NaAg2Cl3 (I4/mmm)
functional: SCAN
theoretical largest gap near EF: 1.813 eV
theoretical electronic gap between occupied and empty levels: 1.813 eV